Relaxed structures from a DFT study of Fe on Au's site at the 1/2⟨110⟩ 60° dislocation in Au (Fm-3m)

They can include metastable forms and reference structures, such as a clean host or a free molecule. Learned potentials proposed many of the starting structures, and made any amorphous part.

The defect in the dipole's cell (Au629Fe, net moment 3.1 μB), relaxed in PBEsol with the first 426 atoms held:
630
Lattice="43.9403 0 -0.7218 1.2405 28.2963 0.7132 0 0 8.6613" pbc="T T T"
Au 30.898 0.944 -0.379
Au 36.045 0.956 -0.277
Au 27.482 3.318 -0.309
Au 32.586 3.256 -0.284
Au 22.343 3.484 -0.265
Au 42.462 10.467 -0.264
Au 44.093 12.923 -0.321
Au 37.706 3.279 -0.156
Au 29.203 5.614 -0.243
Au 34.266 5.583 -0.192
Au 24.117 5.735 -0.234
Au 30.933 7.942 -0.177
Au 25.957 8.037 -0.189
Au 40.888 8.031 -0.162
Au 37.557 10.347 -0.157
Au 39.202 12.779 -0.186
Au 40.848 15.215 -0.201
Au 42.473 17.647 -0.219
Au 41.219 1.049 -0.068
Au 39.33 5.637 -0.109
Au 35.922 7.942 -0.146
Au 32.637 10.303 -0.128
Au 27.719 10.375 -0.126
Au 29.42 12.727 -0.066
Au 34.316 12.698 -0.105
Au 35.974 15.122 -0.09
Au 37.597 17.567 -0.061
Au 42.842 3.41 -0.025
Au 31.095 15.093 -0.016
Au 32.749 17.485 0.031
Au 39.181 20.022 -0.03
Au 34.386 19.933 0.081
Au 32.21 22.332 0.143
Au 37.485 22.38 0.122
Au 33.931 24.628 0.185
Au 3.418 10.666 0.269
Au 39.146 24.696 0.317
Au 30.442 26.945 0.264
Au 35.608 26.94 0.29
Au 1.867 8.208 0.388
Au 1.799 15.387 0.369
Au 40.818 26.998 0.543
Au 42.774 22.468 0.58
Au 0.494 5.775 0.713
Au 44.384 24.811 0.692
Au 2.457 1.239 0.805
Au 4.097 3.591 0.917
Au 33.466 0.942 1.093
Au 28.332 0.979 1.065
Au 7.662 1.351 1.085
Au 30.035 3.273 1.136
Au 35.143 3.259 1.212
Au 24.919 3.391 1.15
Au 19.751 3.582 1.217
Au 31.735 5.588 1.218
Au 26.666 5.664 1.198
Au 21.545 5.822 1.233
Au 5.761 5.899 1.224
Au 43.357 8.107 1.224
Au 40.011 10.398 1.245
Au 41.647 12.837 1.196
Au 43.294 15.285 1.17
Au 38.634 0.983 1.28
Au 9.334 3.659 1.262
Au 14.542 3.7 1.284
Au 36.798 5.597 1.295
Au 16.305 5.97 1.303
Au 33.429 7.931 1.283
Au 28.44 7.978 1.257
Au 38.409 7.977 1.301
Au 23.492 8.119 1.263
Au 18.646 8.322 1.307
Au 30.175 10.324 1.317
Au 35.1 10.313 1.308
Au 36.76 12.731 1.304
Au 38.409 15.168 1.304
Au 40.026 17.601 1.315
Au 41.597 20.023 1.274
Au 43.805 1.14 1.448
Au 40.27 3.332 1.357
Au 41.872 5.698 1.374
Au 11.007 5.981 1.366
Au 9.122 8.33 1.445
Au 13.89 8.419 1.369
Au 31.869 12.694 1.362
Au 33.537 15.089 1.395
Au 35.174 17.517 1.433
Au 10.721 10.801 1.496
Au 36.775 19.988 1.486
Au 4.005 22.616 1.545
Au 2.067 27.171 1.468
Au 5.866 10.718 1.619
Au 7.485 13.149 1.627
Au 9.132 15.587 1.625
Au 32.012 19.907 1.557
Au 7.477 20.34 1.625
Au 34.857 22.341 1.558
Au 31.326 24.63 1.641
Au 5.604 24.982 1.56
Au 7.237 27.334 1.633
Au 4.296 8.295 1.67
Au 4.246 15.476 1.737
Au 5.88 17.917 1.686
Au 2.531 20.204 1.712
Au 40.108 22.419 1.679
Au 36.535 24.66 1.654
Au 33.023 26.926 1.703
Au 0.971 10.565 1.813
Au 2.598 13.026 1.765
Au 0.98 17.745 1.847
Au 38.207 26.967 1.826
Au 41.772 24.726 1.986
Au 43.414 27.073 2.108
Au 1.488 3.501 2.22
Au 3.093 5.848 2.314
Au 5.052 1.319 2.366
Au 30.898 0.944 2.508
Au 36.045 0.956 2.61
Au 10.262 1.38 2.627
Au 27.482 3.318 2.578
Au 32.586 3.256 2.603
Au 22.343 3.484 2.622
Au 6.723 3.623 2.591
Au 29.203 5.614 2.644
Au 42.462 10.467 2.623
Au 44.093 12.923 2.566
Au 44.024 20.101 2.555
Au 37.706 3.279 2.731
Au 11.938 3.695 2.737
Au 17.148 3.66 2.698
Au 34.266 5.583 2.695
Au 24.117 5.735 2.653
Au 18.942 5.908 2.709
Au 30.933 7.942 2.711
Au 35.922 7.942 2.741
Au 25.957 8.037 2.698
Au 40.888 8.031 2.725
Au 21.054 8.219 2.725
Au 37.557 10.347 2.73
Au 39.202 12.779 2.701
Au 40.848 15.215 2.687
Au 42.473 17.647 2.668
Au 41.219 1.049 2.819
Au 39.33 5.637 2.779
Au 8.383 5.939 2.796
Au 13.651 5.997 2.784
Au 11.514 8.386 2.846
Au 16.263 8.397 2.781
Au 32.637 10.303 2.759
Au 27.719 10.375 2.761
Au 29.42 12.727 2.821
Au 34.316 12.698 2.782
Au 35.974 15.122 2.797
Au 37.597 17.567 2.826
Au 42.842 3.41 2.863
Au 13.146 10.839 2.897
Au 31.095 15.093 2.871
Au 32.749 17.485 2.918
Au 39.181 20.022 2.857
Au 1.439 22.538 2.922
Au 3.031 24.902 2.941
Au 6.713 8.3 2.967
Au 8.297 10.752 2.992
Au 9.92 13.196 3.019
Au 34.386 19.933 2.969
Au 32.21 22.332 3.03
Au 37.485 22.38 3.009
Au 6.548 22.679 3.028
Au 4.653 27.264 2.984
Au 5.044 13.1 3.134
Au 6.69 15.538 3.118
Au 8.333 17.971 3.086
Au 4.998 20.283 3.091
Au 33.931 24.628 3.072
Au 8.168 25.039 3.072
Au 3.418 10.666 3.156
Au 3.428 17.845 3.199
Au 39.146 24.696 3.204
Au 30.442 26.945 3.151
Au 35.608 26.94 3.177
Au 9.827 27.364 3.191
Au 1.867 8.208 3.275
Au 1.799 15.387 3.256
Au 40.818 26.998 3.43
Au 42.774 22.468 3.467
Au 0.494 5.775 3.6
Au 44.384 24.811 3.579
Au 2.457 1.239 3.692
Au 4.097 3.591 3.804
Au 33.466 0.942 3.98
Au 28.332 0.979 3.952
Au 7.662 1.351 3.972
Au 30.035 3.273 4.023
Au 24.919 3.391 4.037
Au 35.143 3.259 4.099
Au 19.751 3.582 4.104
Au 9.334 3.659 4.149
Au 31.735 5.588 4.105
Au 26.666 5.664 4.085
Au 21.545 5.822 4.12
Au 5.761 5.899 4.111
Au 28.44 7.978 4.144
Au 43.357 8.107 4.111
Au 40.011 10.398 4.132
Au 41.647 12.837 4.083
Au 43.294 15.285 4.057
Au 38.634 0.983 4.167
Au 40.27 3.332 4.244
Au 14.542 3.7 4.171
Au 36.798 5.597 4.182
Au 16.305 5.97 4.191
Au 33.429 7.931 4.17
Au 38.409 7.977 4.188
Au 23.492 8.119 4.15
Au 18.646 8.322 4.194
Au 30.175 10.324 4.204
Au 35.1 10.313 4.195
Au 31.869 12.694 4.249
Au 36.76 12.731 4.191
Au 38.409 15.168 4.191
Au 40.026 17.601 4.202
Au 41.597 20.023 4.161
Au 43.805 1.14 4.335
Au 41.872 5.698 4.261
Au 11.007 5.981 4.253
Au 9.122 8.33 4.332
Au 13.89 8.419 4.257
Au 33.537 15.089 4.282
Au 35.174 17.517 4.32
Au 10.721 10.801 4.383
Au 32.012 19.907 4.444
Au 36.775 19.988 4.373
Au 34.857 22.341 4.445
Au 4.005 22.616 4.433
Au 5.604 24.982 4.447
Au 2.067 27.171 4.355
Au 5.866 10.718 4.506
Au 7.485 13.149 4.514
Au 9.132 15.587 4.512
Au 7.477 20.34 4.512
Au 31.326 24.63 4.528
Au 36.535 24.66 4.541
Au 7.237 27.334 4.52
Au 4.296 8.295 4.557
Au 4.246 15.476 4.624
Au 5.88 17.917 4.573
Au 2.531 20.204 4.599
Au 40.108 22.419 4.566
Au 33.023 26.926 4.59
Au 0.971 10.565 4.7
Au 2.598 13.026 4.652
Au 0.98 17.745 4.734
Au 38.207 26.968 4.713
Au 41.772 24.726 4.873
Au 43.414 27.073 4.996
Au 1.488 3.501 5.107
Au 3.093 5.848 5.201
Au 5.052 1.319 5.253
Au 30.898 0.944 5.395
Au 44.024 20.101 5.442
Au 36.045 0.956 5.497
Au 10.262 1.38 5.514
Au 27.482 3.318 5.465
Au 32.586 3.256 5.49
Au 22.343 3.484 5.51
Au 6.723 3.623 5.478
Au 29.203 5.614 5.531
Au 24.117 5.735 5.54
Au 42.462 10.467 5.51
Au 44.093 12.923 5.453
Au 37.706 3.279 5.618
Au 11.938 3.695 5.624
Au 17.148 3.66 5.586
Au 34.266 5.583 5.582
Au 18.942 5.908 5.596
Au 30.933 7.942 5.598
Au 35.922 7.942 5.628
Au 25.957 8.037 5.586
Au 40.888 8.031 5.612
Au 21.054 8.219 5.612
Au 32.637 10.303 5.647
Au 37.557 10.347 5.617
Au 27.719 10.375 5.648
Au 39.202 12.779 5.588
Au 40.848 15.215 5.574
Au 42.473 17.647 5.555
Au 41.219 1.049 5.706
Au 39.33 5.637 5.666
Au 8.383 5.94 5.683
Au 13.651 5.997 5.671
Au 11.514 8.386 5.733
Au 16.263 8.397 5.668
Au 29.42 12.727 5.709
Au 34.316 12.698 5.669
Au 35.974 15.122 5.685
Au 37.597 17.567 5.713
Au 39.181 20.022 5.744
Au 42.842 3.41 5.75
Au 13.145 10.839 5.784
Au 31.095 15.093 5.758
Au 32.749 17.485 5.805
Au 1.439 22.538 5.809
Au 3.031 24.902 5.828
Au 6.713 8.3 5.855
Au 8.297 10.752 5.879
Au 9.92 13.196 5.906
Au 34.386 19.933 5.856
Au 32.21 22.332 5.917
Au 37.485 22.38 5.896
Au 6.548 22.679 5.916
Au 4.653 27.264 5.871
Au 3.418 10.666 6.043
Au 5.044 13.1 6.021
Au 6.69 15.538 6.005
Au 8.333 17.971 5.973
Au 4.998 20.283 5.978
Au 33.931 24.628 5.959
Au 8.168 25.039 5.959
Au 30.442 26.945 6.038
Au 1.799 15.387 6.143
Au 3.428 17.845 6.086
Au 39.146 24.696 6.091
Au 35.608 26.94 6.064
Au 9.827 27.364 6.078
Au 1.867 8.208 6.162
Au 40.818 26.998 6.317
Au 42.774 22.468 6.354
Au 0.494 5.775 6.487
Au 44.384 24.811 6.466
Au 2.457 1.239 6.579
Au 4.097 3.591 6.692
Au 28.332 0.979 6.839
Au 33.466 0.942 6.867
Au 7.662 1.351 6.859
Au 30.035 3.273 6.91
Au 24.919 3.391 6.925
Au 43.294 15.285 6.944
Au 35.143 3.259 6.987
Au 19.751 3.582 6.991
Au 9.334 3.659 7.037
Au 31.735 5.588 6.992
Au 26.666 5.664 6.973
Au 21.545 5.822 7.007
Au 5.761 5.899 6.998
Au 28.44 7.978 7.031
Au 23.492 8.119 7.038
Au 43.357 8.107 6.999
Au 40.011 10.398 7.019
Au 41.647 12.837 6.971
Au 41.597 20.023 7.048
Au 38.634 0.983 7.053
Au 40.27 3.332 7.131
Au 14.542 3.7 7.058
Au 36.798 5.597 7.069
Au 41.872 5.698 7.149
Au 11.007 5.981 7.14
Au 16.305 5.97 7.078
Au 33.429 7.931 7.057
Au 38.409 7.977 7.075
Au 18.646 8.322 7.081
Au 13.89 8.419 7.144
Au 30.175 10.324 7.091
Au 35.1 10.313 7.083
Au 31.869 12.694 7.136
Au 36.76 12.731 7.079
Au 38.409 15.168 7.079
Au 40.026 17.601 7.09
Au 43.805 1.14 7.223
Au 9.122 8.33 7.219
Au 33.537 15.089 7.17
Au 35.174 17.517 7.208
Au 2.067 27.171 7.242
Au 10.721 10.801 7.27
Au 32.012 19.907 7.332
Au 36.775 19.988 7.26
Au 34.857 22.341 7.333
Au 4.005 22.616 7.32
Au 5.604 24.982 7.334
Au 4.296 8.295 7.444
Au 5.866 10.718 7.393
Au 7.485 13.149 7.402
Au 9.132 15.587 7.399
Au 7.477 20.34 7.399
Au 31.326 24.63 7.415
Au 36.535 24.66 7.429
Au 7.237 27.334 7.407
Au 2.598 13.026 7.539
Au 4.246 15.476 7.511
Au 5.88 17.917 7.461
Au 2.531 20.204 7.486
Au 40.108 22.419 7.454
Au 33.023 26.926 7.478
Au 0.971 10.565 7.586
Au 0.98 17.745 7.621
Au 38.207 26.967 7.601
Au 41.772 24.726 7.76
Au 43.414 27.073 7.883
Au 1.488 3.502 7.994
Au 5.052 1.319 8.14
Au 3.093 5.848 8.088
Au 44.024 20.101 8.33
Au 10.262 1.38 8.401
Au 6.723 3.623 8.365
Au 11.938 3.695 8.511
Au 17.148 3.66 8.472
Au 18.942 5.908 8.483
Au 21.054 8.219 8.499
Au 8.383 5.939 8.569
Au 13.651 5.997 8.558
Au 11.514 8.386 8.62
Au 16.263 8.397 8.555
Au 6.713 8.3 8.741
Au 13.146 10.839 8.671
Au 1.439 22.538 8.695
Au 3.031 24.902 8.715
Au 8.297 10.752 8.766
Au 9.92 13.196 8.793
Au 6.548 22.679 8.802
Au 8.168 25.039 8.846
Au 4.653 27.264 8.757
Au 5.044 13.1 8.908
Au 6.69 15.538 8.892
Au 8.333 17.971 8.86
Au 4.998 20.283 8.865
Au 3.428 17.845 8.973
Au 9.827 27.364 8.965
Au 25.761 1.048 -0.359
Au 20.596 1.245 -0.286
Au 24.539 12.894 -0.036
Au 26.214 15.232 0.035
Au 21.349 15.467 0.076
Au 27.896 17.573 0.1
Au 23.059 17.782 0.146
Au 29.632 19.94 0.146
Au 24.821 20.126 0.203
Fe 19.929 20.296 0.223
Au 26.918 22.433 0.219
Au 28.717 24.678 0.229
Au 21.723 22.575 0.271
Au 23.516 24.852 0.304
Au 25.269 27.096 0.326
Au 20.109 27.288 0.397
Au 23.181 1.142 1.118
Au 18.012 1.333 1.193
Au 12.849 1.398 1.218
Au 25.274 10.454 1.324
Au 20.419 10.673 1.358
Au 15.574 10.833 1.417
Au 26.976 12.797 1.392
Au 22.107 13.012 1.427
Au 12.357 13.236 1.533
Au 17.242 13.204 1.471
Au 28.652 15.143 1.455
Au 23.782 15.341 1.502
Au 18.919 15.565 1.532
Au 30.321 17.504 1.511
Au 14.025 15.638 1.564
Au 25.475 17.678 1.572
Au 20.609 17.944 1.581
Au 10.792 18.01 1.618
Au 15.724 18.015 1.605
Au 27.241 20.022 1.621
Au 22.348 20.221 1.64
Au 12.464 20.395 1.638
Au 17.496 20.358 1.634
Au 29.554 22.365 1.624
Au 9.082 22.723 1.625
Au 24.314 22.517 1.691
Au 19.231 22.626 1.694
Au 14.148 22.738 1.704
Au 26.112 24.759 1.71
Au 10.733 25.062 1.705
Au 27.856 27.005 1.732
Au 20.95 24.941 1.773
Au 15.846 25.055 1.786
Au 22.685 27.197 1.808
Au 12.409 27.38 1.825
Au 17.545 27.349 1.859
Au 25.762 1.048 2.528
Au 20.597 1.245 2.601
Au 15.43 1.387 2.659
Au 22.842 10.558 2.78
Au 17.998 10.773 2.828
Au 24.539 12.895 2.852
Au 19.677 13.123 2.891
Au 14.798 13.239 2.942
Au 26.214 15.232 2.924
Au 21.35 15.468 2.96
Au 11.576 15.626 3.033
Au 16.472 15.609 2.991
Au 27.895 17.574 2.988
Au 23.042 17.798 3.031
Au 29.635 19.94 3.032
Au 13.257 18.026 3.051
Au 18.169 17.959 3.056
Au 24.823 20.126 3.087
Au 19.93 20.296 3.074
Au 9.965 20.378 3.068
Au 14.969 20.389 3.093
Au 26.92 22.433 3.105
Au 11.616 22.74 3.112
Au 28.718 24.678 3.116
Au 21.766 22.608 3.164
Au 16.691 22.71 3.158
Au 23.529 24.861 3.191
Au 18.4 25.005 3.228
Au 13.293 25.068 3.204
Au 25.272 27.099 3.213
Au 20.109 27.29 3.283
Au 14.979 27.381 3.301
Au 23.182 1.144 4.006
Au 18.012 1.331 4.081
Au 12.849 1.399 4.105
Au 25.274 10.455 4.211
Au 20.419 10.672 4.244
Au 15.573 10.832 4.304
Au 26.976 12.796 4.279
Au 22.108 13.009 4.314
Au 28.653 15.143 4.342
Au 12.357 13.235 4.42
Au 17.24 13.197 4.359
Au 23.779 15.347 4.387
Au 18.918 15.545 4.422
Au 30.322 17.504 4.398
Au 14.023 15.636 4.452
Au 25.468 17.682 4.457
Au 20.614 17.899 4.491
Au 10.793 18.01 4.505
Au 15.714 18.011 4.494
Au 27.245 20.022 4.508
Au 12.46 20.395 4.525
Au 17.46 20.355 4.547
Au 29.555 22.365 4.511
Au 9.082 22.722 4.512
Au 22.384 20.224 4.551
Au 24.33 22.519 4.581
Au 14.155 22.736 4.588
Au 19.221 22.661 4.607
Au 26.118 24.762 4.598
Au 10.733 25.063 4.592
Au 27.858 27.006 4.62
Au 20.952 24.951 4.661
Au 15.85 25.051 4.672
Au 22.687 27.201 4.696
Au 12.408 27.381 4.712
Au 17.543 27.353 4.746
Au 25.762 1.049 5.416
Au 20.596 1.245 5.489
Au 15.431 1.386 5.548
Au 22.842 10.556 5.668
Au 17.998 10.771 5.716
Au 24.538 12.897 5.738
Au 19.678 13.118 5.78
Au 14.799 13.239 5.831
Au 26.214 15.233 5.809
Au 21.35 15.464 5.852
Au 11.576 15.626 5.92
Au 16.472 15.61 5.88
Au 27.895 17.574 5.872
Au 23.043 17.798 5.925
Au 13.256 18.026 5.94
Au 18.17 17.96 5.932
Au 29.635 19.941 5.921
Au 24.822 20.126 5.981
Au 19.93 20.304 6.033
Au 9.965 20.379 5.957
Au 14.967 20.389 5.985
Au 26.92 22.433 5.994
Au 21.766 22.608 6.04
Au 11.617 22.74 5.997
Au 28.718 24.678 6.003
Au 16.69 22.71 6.053
Au 23.529 24.861 6.079
Au 18.401 25.002 6.122
Au 13.293 25.068 6.089
Au 25.272 27.098 6.101
Au 20.108 27.287 6.172
Au 14.978 27.382 6.187
Au 23.181 1.141 6.893
Au 18.012 1.332 6.968
Au 12.849 1.399 6.992
Au 25.274 10.455 7.097
Au 20.419 10.671 7.132
Au 15.573 10.833 7.191
Au 26.976 12.797 7.166
Au 22.107 13.011 7.201
Au 17.241 13.202 7.247
Au 28.652 15.143 7.229
Au 12.357 13.236 7.308
Au 23.782 15.343 7.274
Au 14.026 15.639 7.34
Au 18.918 15.56 7.312
Au 30.321 17.504 7.285
Au 25.475 17.678 7.342
Au 20.61 17.935 7.399
Au 10.792 18.01 7.392
Au 15.725 18.016 7.384
Au 27.241 20.022 7.395
Au 12.464 20.395 7.412
Au 29.554 22.365 7.399
Au 9.082 22.723 7.399
Au 22.348 20.225 7.466
Au 17.491 20.359 7.456
Au 24.314 22.518 7.472
Au 19.23 22.619 7.521
Au 14.149 22.738 7.474
Au 26.113 24.76 7.486
Au 20.948 24.938 7.55
Au 10.734 25.063 7.479
Au 27.856 27.005 7.507
Au 15.845 25.056 7.556
Au 22.684 27.196 7.583
Au 17.545 27.348 7.632
Au 12.409 27.381 7.599
Au 15.431 1.384 8.434
Au 22.842 10.558 8.555
Au 17.998 10.773 8.603
Au 19.677 13.122 8.666
Au 14.799 13.24 8.717
Au 11.577 15.626 8.807
Au 16.477 15.619 8.766
Au 13.257 18.026 8.826
Au 18.195 18.002 8.827
Au 9.967 20.379 8.843
Au 14.969 20.389 8.871
Au 11.616 22.74 8.885
Au 16.671 22.724 8.937
Au 18.4 25.003 9.005
Au 13.293 25.068 8.977
Au 14.978 27.382 9.074

The defect in the perfect supercell (Au242Fe, net moment 3 μB), relaxed in PBEsol with the first 39 atoms held:
243
Lattice="22.5026 0 1.4436 12.5015 21.2157 1.4436 0 0 8.6613" pbc="T T T"
Au 7.501 7.072 1.444
Au 9.168 9.429 1.444
Au 8.334 4.715 2.887
Au 10.001 7.072 2.887
Au 6.667 9.429 2.887
Au 11.668 9.429 2.887
Au 26.67 9.429 2.887
Au 18.336 11.787 2.887
Au 23.336 11.787 2.887
Au 20.002 14.144 2.887
Au 21.669 16.501 2.887
Au 7.501 7.072 4.331
Au 9.168 9.429 4.331
Au 20.836 11.787 4.331
Au 22.503 14.144 4.331
Au 8.334 4.715 5.774
Au 10.001 7.072 5.774
Au 6.667 9.429 5.774
Au 11.668 9.429 5.774
Au 26.67 9.429 5.774
Au 18.336 11.787 5.774
Au 23.336 11.787 5.774
Au 20.002 14.144 5.774
Au 21.669 16.501 5.774
Au 7.501 7.072 7.218
Au 9.168 9.429 7.218
Au 20.836 11.787 7.218
Au 22.503 14.144 7.218
Au 8.334 4.715 8.661
Au 10.001 7.072 8.661
Au 6.667 9.429 8.661
Au 11.668 9.429 8.661
Au 26.67 9.429 8.661
Au 18.336 11.787 8.661
Au 23.336 11.787 8.661
Au 20.002 14.144 8.661
Au 21.669 16.501 8.661
Au 20.836 11.787 10.105
Au 22.503 14.144 10.105
Au 2.485 0 1.441
Au 7.499 0 1.441
Au 12.51 0.001 1.443
Au 17.553 -0.001 1.417
Au 19.188 2.312 1.419
Au 4.162 2.354 1.441
Au 9.167 2.357 1.444
Au 14.171 2.355 1.443
Au 5.833 4.712 1.443
Au 10.836 4.713 1.443
Au 15.838 4.712 1.444
Au 12.503 7.07 1.443
Au 17.505 7.064 1.442
Au 14.169 9.429 1.443
Au 10.835 11.79 1.442
Au 15.835 11.787 1.443
Au 12.499 14.153 1.443
Au 14.165 16.505 1.446
Au 20.005 -0.001 2.845
Au 4.998 0 2.887
Au 10.001 0 2.885
Au 15.018 0.001 2.882
Au 16.683 2.347 2.878
Au 1.669 2.354 2.886
Au 6.663 2.355 2.887
Au 11.67 2.355 2.887
Au 21.673 2.36 2.892
Au 3.333 4.713 2.886
Au 13.338 4.711 2.886
Au 18.341 4.7 2.883
Au 23.336 4.714 2.885
Au 5.001 7.07 2.887
Au 15.003 7.069 2.887
Au 20.002 7.067 2.885
Au 25.003 7.071 2.886
Au 16.669 9.428 2.885
Au 21.669 9.428 2.886
Au 8.336 11.788 2.886
Au 13.334 11.789 2.885
Au 28.338 11.788 2.887
Au 10.002 14.149 2.885
Au 15 14.147 2.887
Au 25.005 14.147 2.887
Au 30.005 14.149 2.886
Au 11.663 16.515 2.885
Au 16.666 16.505 2.888
Au 26.674 16.507 2.886
Au 31.672 16.515 2.883
Au 13.321 18.869 2.882
Au 18.333 18.861 2.888
Au 23.339 18.861 2.886
Au 28.351 18.866 2.882
Au 33.318 18.901 2.864
Au 2.484 0 4.333
Au 7.501 0 4.332
Au 12.504 0.001 4.329
Au 17.517 -0.001 4.326
Au 22.487 0.001 4.332
Au 19.176 2.345 4.327
Au 4.161 2.353 4.332
Au 9.166 2.356 4.33
Au 14.179 2.352 4.328
Au 5.833 4.712 4.331
Au 10.835 4.713 4.33
Au 15.842 4.706 4.328
Au 20.833 4.715 4.329
Au 12.502 7.07 4.33
Au 17.503 7.068 4.329
Au 22.502 7.071 4.33
Au 14.169 9.43 4.33
Au 19.169 9.426 4.33
Au 24.169 9.429 4.331
Au 10.835 11.79 4.33
Au 15.835 11.786 4.33
Au 25.837 11.788 4.33
Au 12.501 14.148 4.33
Au 17.501 14.146 4.33
Au 27.504 14.146 4.33
Au 14.161 16.51 4.331
Au 19.168 16.503 4.331
Au 24.171 16.504 4.33
Au 29.17 16.503 4.329
Au 15.824 18.864 4.331
Au 20.837 18.86 4.331
Au 25.843 18.863 4.327
Au 30.833 18.854 4.337
Au 4.992 -0.001 5.773
Au 10.002 0 5.775
Au 15.017 0 5.774
Au 20 0.001 5.812
Au 1.652 2.349 5.777
Au 16.683 2.347 5.776
Au 6.664 2.355 5.774
Au 11.67 2.355 5.771
Au 21.673 2.362 5.765
Au 3.329 4.709 5.775
Au 13.338 4.711 5.771
Au 18.34 4.7 5.774
Au 23.336 4.713 5.774
Au 4.999 7.069 5.774
Au 15.003 7.069 5.772
Au 20.001 7.066 5.775
Au 25.003 7.07 5.774
Au 16.67 9.427 5.775
Au 21.668 9.427 5.775
Au 8.335 11.788 5.774
Au 13.334 11.788 5.775
Au 28.337 11.787 5.774
Au 10.002 14.149 5.775
Au 15 14.146 5.773
Au 25.003 14.146 5.774
Au 30.004 14.145 5.774
Au 11.663 16.515 5.776
Au 16.666 16.505 5.773
Au 26.67 16.503 5.774
Au 31.673 16.501 5.773
Au 13.321 18.868 5.779
Au 18.333 18.861 5.773
Au 23.34 18.861 5.774
Au 28.334 18.862 5.773
Au 33.33 18.871 5.774
Au 2.481 -0.002 7.217
Au 7.497 0 7.218
Au 12.511 0.001 7.216
Au 17.551 0.002 7.238
Au 22.451 0.001 7.24
Au 19.188 2.314 7.237
Au 4.16 2.353 7.217
Au 9.167 2.357 7.217
Au 14.171 2.354 7.213
Au 5.831 4.711 7.218
Au 10.836 4.713 7.216
Au 15.839 4.711 7.213
Au 20.834 4.701 7.219
Au 12.503 7.07 7.217
Au 17.505 7.062 7.217
Au 22.501 7.067 7.218
Au 14.169 9.428 7.218
Au 19.169 9.426 7.218
Au 24.168 9.427 7.218
Au 10.835 11.789 7.218
Au 15.835 11.787 7.217
Au 25.836 11.787 7.218
Au 17.5 14.146 7.217
Au 27.504 14.145 7.218
Au 12.499 14.152 7.217
Au 14.165 16.504 7.215
Au 19.167 16.503 7.218
Au 24.171 16.504 7.218
Au 29.17 16.502 7.218
Au 15.832 18.861 7.216
Au 20.837 18.86 7.217
Au 25.841 18.862 7.219
Au 30.833 18.855 7.209
Au 4.991 0 8.662
Au 10.005 0.001 8.659
Au 15.02 0.002 8.659
Fe 20.002 0 8.66
Au 1.654 2.349 8.658
Au 21.638 2.314 8.661
Au 6.666 2.356 8.66
Au 11.669 2.356 8.66
Au 16.664 2.361 8.658
Au 3.329 4.709 8.66
Au 13.337 4.712 8.659
Au 18.34 4.697 8.66
Au 23.329 4.704 8.66
Au 4.999 7.069 8.661
Au 15.004 7.069 8.66
Au 20.002 7.065 8.661
Au 25.002 7.07 8.661
Au 16.67 9.426 8.661
Au 21.668 9.427 8.661
Au 8.335 11.789 8.661
Au 13.334 11.79 8.661
Au 28.338 11.789 8.661
Au 15 14.146 8.661
Au 25.004 14.147 8.662
Au 10.001 14.151 8.66
Au 30.006 14.15 8.662
Au 11.663 16.518 8.66
Au 16.666 16.504 8.661
Au 26.674 16.506 8.662
Au 31.672 16.516 8.663
Au 13.339 18.855 8.661
Au 18.334 18.86 8.661
Au 23.337 18.86 8.661
Au 28.349 18.866 8.663
Au 33.318 18.904 8.683
Au 22.454 -0.002 10.081
Au 20.834 4.7 10.101
Au 22.5 7.065 10.104
Au 19.169 9.427 10.104
Au 24.167 9.426 10.104
Au 25.835 11.785 10.105
Au 17.501 14.146 10.105
Au 27.504 14.145 10.104
Au 19.167 16.503 10.105
Au 24.172 16.505 10.105
Au 29.177 16.512 10.104
Au 15.832 18.861 10.107
Au 20.836 18.86 10.105
Au 25.843 18.863 10.104
Au 30.868 18.901 10.102
